Calculated properties

Q: What does HSE06+D3 give for bromargyrite (AgBr)?
A: The highest phonon frequency as q → 0 including the nonanalytic term is 136 1/cm and the LO phonon frequency at Γ is 136 1/cm.
As measured, it has a zone-centre LO phonon of 139 cm⁻¹.

Q: What does PBE0 give for orthorhombic KNb3O8 (Cmcm)?
A: The highest phonon frequency as q → 0 including the nonanalytic term is 1031 1/cm.

Q: What does r2SCAN give for cubic CaF2 (Fm-3m)?
A: The highest phonon frequency as q → 0 including the nonanalytic term is 471 1/cm and the LO phonon frequency at Γ is 471 1/cm.
When it is measured, the zone-centre LO phonon is 463 cm⁻¹ (fluorite, 298 K).

Q: What does BLYP give for spinel ZnFe2O4 (Fd-3m)?
A: The highest phonon frequency as q → 0 including the nonanalytic term is 575 1/cm.

Task: estimate the RPBE result for tetragonal BiOI (P4/nmm) (remark: it relaxed far from the starting structure).
Answer: highest phonon frequency as q → 0 including the nonanalytic term 452 1/cm

Q: What does PBEsol+U, on the crystal relaxed again in that give for inverse spinel NiFe2O4 (Imma)?
A: The highest phonon frequency as q → 0 including the nonanalytic term is 680 1/cm.

Q: What does HSEsol give for elpasolite Cs2AgBiBr6?
A: The highest phonon frequency as q → 0 including the nonanalytic term is 181 1/cm.

Task: estimate the PBE0 result for tetragonal Ca12Al14O33 (I-4).
Answer: highest phonon frequency as q → 0 including the nonanalytic term 935 1/cm